DFT results

HSE06 on r2SCAN geometries run on F-43m phase of BP with Te-for-P substitution at 3.12% of the P positions (doping level 1.3×10²¹ cm⁻³), periodic array of neutral dopants, at the undoped r2SCAN lattice, no spin-orbit coupling (remark: not checked against measurements) finished: shift of the valence band edge on doping (aligned at the host's cores) = -0.042 eV, spectral weight kept by the valence band edge = 99 %, share of the valence band edge on Te = 2.5 %, shift of the conduction band edge on doping (aligned at the host's cores) = -0.121 eV, spectral weight kept by the conduction band edge = 99 %, share of the conduction band edge on Te = 5.6 %
LAK on r2SCAN geometries run on GaP (F-43m) with Cd on 1.56% of the Ga sites (3.9×10²⁰ cm⁻³), periodic array of neutral dopants, at the undoped r2SCAN lattice, no spin-orbit coupling (remark: not checked against measurements) finished: shift of the valence band edge on doping (aligned at the host's cores) = 0.097 eV, spectral weight kept by the valence band edge = 86 %, share of the valence band edge on Cd = 3.4 %, shift of the conduction band edge on doping (aligned at the host's cores) = 0.031 eV, spectral weight kept by the conduction band edge = 98 %, share of the conduction band edge on Cd = 0.4 %